Crystal & Symmetry & Method & Elastic tensor component C11 [GPa] & Elastic tensor component C12 [GPa] & Elastic tensor component C13 [GPa] & Elastic tensor component C22 [GPa] & Elastic tensor component C23 [GPa] & Elastic tensor component C33 [GPa] \\
\hline
BaInGe₂S₆ & C2/c & r2SCAN+rVV10 & 71.0 & 30.5 & 34.3 & 66.8 & 45.2 & 78.8 \\